First-principles data

formula  space group  case  method  remark  mean phonon-defect scattering rate τ⁻¹ at a frequency of 2 THz [ns⁻¹]  mean phonon-defect scattering rate τ⁻¹ at a frequency of 3 THz [ns⁻¹]  mean phonon-defect scattering rate τ⁻¹ at a frequency of 4 THz [ns⁻¹]  mean phonon-defect scattering rate τ⁻¹ at a frequency of 6 THz [ns⁻¹]  mean phonon-defect scattering rate τ⁻¹ at a frequency of 8 THz [ns⁻¹]  mean phonon-defect scattering rate τ⁻¹ at a frequency of 12 THz [ns⁻¹]
4H-SiC  P63mc  interstitial B, 4H polytype, charge +3, no free-carrier scattering, 1e20 defects/cm³  r2SCAN + T-matrix and Boltzmann transport  this method missed its lab check on dopants that give free carriers; the defect's scattering is probably a little low  0.026  0.15  0.60  5.1  58  170